Computed values

SiO2 on Si(001) (model 2), Si atom (bonded to 1 H at 1.48 Å and 4 O at 1.69 to 1.81 Å; bonded to the added H; 2.6 Å into the amorphous SiO2 from the interface) at interstitial H (charge -1; 3.8 Å into the amorphous SiO2 from the interface) in a stack
functional: r2SCAN ΔSCF on HSE06 geometries
remark: atoms' shifts narrowly missed their lab check; one small model of the interface; the frozen core made Si's shifts 12% too large in test molecules
change in the same atom's Si 2p binding energy on introducing the defect: -2.09 eV